Computed values

HSEsol gives a two-dimensional crystal of Sc$_2$Te$_3$ an electron affinity of 4.55 eV.

HSE06@PBE predicts that the (010) surface of SrCl2 (Pnnm) (16.6 Å film) has an electron affinity of 2.15 eV.

HSE06+D3(BJ) gives InGaAl₂P₄ (11-20) (R3m) (t_film = 9.8 Å) an electron affinity of 4.28 eV.

DFT-PBE gives an ordered ZnS$_{0.6}$Te$_{0.4}$(100) slab (C2) (13.4 Å film) an electron affinity of 3.90 eV.

DFT-PBEsol predicts that an ordered PbS$_{0.5}$Te$_{0.5}$(11$\bar{2}$0) slab (R$\bar{3}$m) (8.7 Å film) has an electron affinity of 3.68 eV.

PBE+D3(BJ) predicts that a two-dimensional crystal of Hf$_3$ZrN$_4$Cl$_4$ (Cm) (1 layer) has an electron affinity of 4.42 eV.

DFT-PBEsol predicts that the (11-20) surface of Cd3S2Se (P3m1) (8.5 Å film) has an electron affinity of 4.44 eV.

DFT-PBE gives an ordered Si$_{0.5}$Ge$_{0.5}$O$_2$(010) slab (Cmmm) (9.3 Å film) an electron affinity of 5.72 eV.

HSE06@PBE gives an ordered Mg$_{0.5}$Zn$_{0.5}$O(110) slab (P4/mmm) (4.2 Å film) an electron affinity of 3.00 eV.

DFT (r2SCAN) predicts that an ordered CdS$_{0.2}$Te$_{0.8}$(11$\bar{2}$0) slab (R3m) (4.6 Å film) has an electron affinity of 3.41 eV.

revPBE predicts that a PNbS$_4$(100) slab (I$\bar{4}$) (11.3 Å film) (remark: doubtful: the cells may differ in a second way, such as a distortion that only some of them made, so their differences needn't come from the stated change) has an electron affinity of 5.31 eV.

DFT (r2SCAN) predicts that a Mg$_5$ZnO$_6$(010) slab (Cmmm) (6.3 Å film) has an electron affinity of 1.65 eV.

PBE+D3(BJ) predicts that a sheet of BiSb3SeTe5 (Cm) (1 layer) has an electron affinity of 4.28 eV.

DFT (LDA) predicts that a sheet of BiIr₂NbS₈ (Pmn2₁, #31) (2-layer-thick film) (remark: doubtful) has an electron affinity of 5.81 eV.

PBE+D3 gives the (11-20) surface of Zn2SeTe (R3m) (4.1 Å film) an electron affinity of 2.58 eV.

RPBE predicts that a SnO$_2$(100) slab (P4$_2$/nmc) (7.2 Å film) has an electron affinity of 6.18 eV. Measurements on SnO2 (rutile, P42/mnm) find an electron affinity of 4.5 eV (approximate, from conduction band minimum versus vacuum).

DFT-PBE predicts that a rutile TiO$_2$(001) slab (5.9 Å film) has an electron affinity of 4.13 eV. Measurements on TiO2 (rutile, P42/mnm) find an electron affinity of 4 eV (single crystal, vacuum-reduced n-type, derived using Au work function 4.9 eV, Au Schottky barrier height).

PBE+D3 gives a Si$_2$CGe(110) slab (Pmc2$_1$) (12.0 Å film) an electron affinity of 4.05 eV.

TPSS gives an AlBN$_2$(11$\bar{2}$0) slab (P3m1) (4.3 Å film) an electron affinity of 2.82 eV.

DFT-PBE predicts that a CdHgZn$_2$S$_4$(010) slab (Cm) (5.9 Å film) has an electron affinity of 3.48 eV.

DFT-PBE gives a SnGe$_2$SeTe$_2$(11$\bar{2}$0) slab (P3m1) (4.2 Å film) an electron affinity of 3.90 eV.

vdW-DF-cx gives a two-dimensional crystal of Sb$_2$Se$_3$ (Pnma) (1 layer) an electron affinity of 4.33 eV. Measurements on Sb2Se3 (Pnma) find an electron affinity of 4.15 eV.

PBEsol+D3 predicts that a LiInSe$_2$(010) slab (Pna2$_1$) (8.6 Å film) has an electron affinity of 4.33 eV.

DFT-PBEsol gives the (010) surface of Ta2O5 (Cmmm) (6.5 Å film) an electron affinity of 3.79 eV. As measured, Ta2O5 (phase not stated) has an electron affinity of 3.2 eV.